DFT results

[HSE06 hybrid DFT] LiAlGe (F-43m): calculated energy band gap = 0.41 eV
[HSE06 hybrid DFT] Sc2PoS2 (Immm): calculated energy band gap = 1.05 eV
[HSE06 hybrid DFT] DyTlSe₂ (#166) (remark: 4f levels left out): calculated energy band gap = 1.70 eV
[HSE06 with spin-orbit coupling] GaGeSe (#166): calculated energy band gap = 0.99 eV
[r2SCAN meta-GGA] ScPtP (Pnma): calculated energy band gap = 0.00 eV
[r2SCANh] Au₂MgO₄ (#88): calculated energy band gap = 2.72 eV
[HSE06+D3] ordered GaSe₀.₇₅S₀.₂₅ (#10): calculated energy band gap = 2.40 eV
[PBE0] Bi₂SnMg₄Ba (#166): calculated energy band gap = 1.29 eV